First-principles data

According to PET-OMat-S+D3(BJ) (machine-learned potential), a neutral Se vacancy (site 1 of 8) in Hf2ZrTiSe8 (P3m1) (36-atom cell, from the pure elements) has a formation energy of 3.4 eV. At the SevenNet-0 (machine-learned potential) level, a Va_Fe⁰ center (4-fold site) in ZrFe6P4 (P-6m2, No. 187) (pure-element reservoirs, 33-atom supercell) shows a formation energy of 0.5 eV.